Mg1 O2 Zn1 [#115] (-2.4% biaxial strain in the (110) plane) was studied in PBE+D3(BJ), where its hole mass (harmonic mean over directions) equals 0.787 m_e, its energy relative to the unstrained cell equals 4.895 meV/atom and its mean in-plane stress, positive in tension equals -2.722 GPa. Within DFT-PBE, Al3 As2 P1 [#8] is found to have a hole mass (harmonic mean over directions) of 0.266 m_e, a shear modulus (Hill average) of 42.14 GPa, a Young's modulus (Hill average) of 105.8 GPa, a highest zone-centre vibration of the computed cell of 402.4 cm⁻¹ and an energy relative to the Imm2 order of 1.932 meV/atom. Within DFT-PBE, O6 Pb1 Sr1 Ti1 Zr1 [#25] (+1.5% uniaxial strain along [001]) is found to have a hole mass (harmonic mean over directions) of 0.581 m_e, an energy relative to the unstrained cell of 0.347 meV/atom and a uniaxial stress, positive in tension of 0.683 GPa. AlB2N3 [P63/mmc] (at 1.5 GPa) was studied in PBE+D3(BJ), where its hole mass (harmonic mean over directions) equals 2.405 m_e. Ge1 S6 Si1 Sn1 [#9] (at 1 GPa) was studied in DFT-PBE (remark: doubtful), where its hole mass (harmonic mean over directions) equals 1.295 m_e. Within DFT (LDA), RbBr (rubidium bromide) [#225] (on the lattice of KBr) is found to have a hole mass (harmonic mean over directions) of 1.162 m_e. Al1 As3 Ga3 P1 [#8] was studied in DFT-PBEsol, where its hole mass (harmonic mean over directions) equals 0.147 m_e. Within DFT-PBE, Ge3 N8 Si1 Sn2 [#5] (remark: doubtful) is found to have a hole mass (harmonic mean over directions) of 1.622 m_e.